Calculated properties

## rearranged form of bare monoclinic HfO2(001), then modified (added HCl: 8.5 per nm²), recoil ejection of HCl from the surface, 0 K, 1.06 nm² cell, one trajectory, 0.1816 eV kick of HCl as one unit along the outward surface normal, not covalently bound, Cl outermost
r2SCAN molecular dynamics results
outward normal displacement Δz of HCl at 52.3 fs: 0.50 Å
outward normal displacement Δz of HCl at 110.8 fs: 1 Å